Simulation summary

A surface Rh atom (bonded to 9 Rh, and to C of the adsorbate; 0.1 Å above the adsorbate-free surface's top heavy atom) beside reacted RuCp2 (split into C5H5Ru (on Rh) and C5H5 (on Rh)) on clean Rh(111) (adsorbed at a surface density of 1.01 × 10¹⁴ per cm²) was studied in r²SCAN ΔSCF on r²SCAN+rVV10 geometries (remark: its lab check passed, but had no case like this; other products may be lower), where its Rh 3d5/2 core-level binding energy relative to E_F (calibrated against one experimental peak) equals 307.06 eV, its Rh 3d5/2 binding energy shift relative to the substrate peak equals -0.16 eV, its ΔBE_initial(Rh 3d5/2) vs. substrate peak equals -0.37 eV and its Rh 3d5/2 XPS shift due to final-state effects, measured from the substrate's own peak equals 0.21 eV.